Computed values

Cs2In2As2O (space group C2/m) / r2SCAN / mean distance from Cs to its 2 nearest neighbours: 3.259 Å
CsRbIn2As2O (space group Cm) / r2SCAN / mean distance from Cs to its 2 nearest neighbours: 3.309 Å / mean distance from Rb to its 2 nearest neighbours: 3.048 Å